Computed values

When H2 adsorbed on MoOF4-reacted AlN(0001) (N-H* → N-MoOF3*, HF byproduct) with an initial termination of NH2 on 3/4 and NH3 on 1/4 of the top Al sites (1.00 nm² surface unit cell) is calculated with transition-state theory on HSE06-D3(BJ)//r2SCAN+rVV10 (remark: not checked against measurements; the polar slab has an unscreened field; the precursor's own reaction is doubtful; the reference surface relaxed to a lower form), the log10 of the rate coefficient for molecular desorption in s⁻¹ at 350 °C is 13.0 and the log10 of the rate coefficient for molecular desorption in s⁻¹ at 450 °C is 13.0.

When the reaction Rh(acac)3 → Rh(acac)2* + acac* (Rh(acac)3 = tris(acetylacetonato)rhodium) on pristine Cu(111) (1.48 nm² surface unit cell) is calculated with rev-vdW-DF2//r2SCAN+rVV10 (remark: r2SCAN+rVV10 missed its lab check on barriers), the TS energy relative to separated reactants is 0.50 eV.

We ran transition-state theory on optB88-vdW//r2SCAN+rVV10 on the reaction [C8H17O3P]H* + HfCl4 → [C8H17O3P]HfCl3* + HCl at a full inhibitor layer of octylphosphonic acid (bound by OctPO3H2 + NH2* → PC8H18O3* + NH3; 4.3 per nm²), less one molecule per cell, on amorphous Si3N4 with surface densities of 4.3 NH2 and 4.3 NH per nm² (1.16 nm² periodic slab, gas held at 10 Pa) (remark: not checked against measurements; from a constrained structure, not a true saddle; its edge-sharing tetrahedra may be unusually reactive; one patch of a glass that a learned potential made; the reference layer relaxed to a lower form; the slab has a lower form; the top may be a constrained point on the way into the layer; with estimated vibrations) and found that its Arrhenius activation energy for reaction from the adsorbed state (250 °C) is 0.27 eV, its log10 of the surface reaction rate constant relative to the adsorbed state, k in s⁻¹, T = 250 °C is 9.5 and its log10 of the reaction probability per surface collision at 250 °C is -3.3.

When Hf(NO3)4 adsorbed on a full inhibitor layer of (dimethylamino)trimethylsilane (bound by SiMe3(NMe2) + H* → SiC3H9* + C2H7N; 2.5 per nm²) on OH-terminated amorphous HfO2 (6.7 OH nm⁻²) (1.19 nm² surface unit cell) is calculated with r2SCAN+rVV10 (remark: it binds more strongly between the inhibitors; one patch of a glass that a learned potential made), the minimum O(molecule)–H(surface) distance is 2.37 angstrom, the Hf height of the precursor above the pristine layer's top heavy atom is 0.9 angstrom and the net Bader charge on the adsorbed molecule is -0.05 e.

When the reaction CH3O3S* + H2O → MeSO3H + OH* at a full inhibitor layer of methanesulfonic acid (bound by MeSO3H → CH3SO3* + ½ H2; 5.7 per nm²) on bare Ru(0001) (1.57 nm² cell, gas at 10 Pa) is calculated with transition-state theory on r2SCAN+rVV10 (remark: this method missed its lab check on layers' densities and losses; the reference surface relaxed to a lower form), the Ea for desorption of the gaseous product (Arrhenius, 250 °C) is 1.09 eV, the log10 of the prefactor of desorption of the gaseous product in s⁻¹ at 250 °C is 16.7 and the log10 of the desorption rate constant of the gaseous product in s⁻¹ at 250 °C is 6.1.

When the reaction O-H* + MoO2(acac)2 → O-MoO(OH)(acac)2* (MoO2(acac)2 = bis(acetylacetonato)dioxomolybdenum) on hydroxylated m-ZrO2(-111) with 4.5 bridging OH/nm² (1.33 nm² periodic slab, gas held at 10 Pa) is calculated with transition-state theory on ωB97M-V//r2SCAN+rVV10 (remark: r2SCAN+rVV10 missed its lab check on sticking probabilities; crowded by its periodic images; includes a rearrangement of the surface; with estimated vibrations), the log10 of the surface reaction rate constant relative to the adsorbed state, k in s⁻¹, T = 250 °C is -3.0.

When the reaction MoCl5 → MoCl4* + Cl* at a full inhibitor layer of methanesulfonic acid (bound by MeSO3H → CH3SO3* + ½ H2; 5.6 per nm²), less one molecule per cell, on bare TiN(100) (1.78 nm² cell, gas at 10 Pa) is calculated with transition-state theory on r2SCAN+rVV10 (remark: not checked against measurements; each molecule is taken to wait as the bound ion; from a constrained structure, not a true saddle; the adsorbed precursor is ionized, so this holds only at about one per cell; with estimated vibrations), the Arrhenius activation energy for reaction from the adsorbed state (400 °C) is 0.41 eV, the log10 of the first-order pre-exponential factor for reaction of the adsorbed species in s⁻¹ at 400 °C is 10.8, the log10 of the surface reaction rate constant relative to the adsorbed state, k in s⁻¹, T = 400 °C is 7.7 and the log10 of the one-way (forward) rate per site in s⁻¹ at 400 °C, with no reverse reaction is 4.1.

We ran optB88-vdW//r2SCAN+rVV10 on tris(acetylacetonato)ruthenium adsorbed on bare cubic TaN(100), distorted (1.54 nm² surface unit cell) (remark: not checked against measurements; a structure isn't fully relaxed; crowded by its periodic images; its electronic state is in doubt; the adsorbed molecule has a nearly broken bond; the ideal slab's distortion is peculiar to this cell) and found that its molecular adsorption energy, E(surface + molecule) − E(surface) − E(molecule) is -6.52 eV.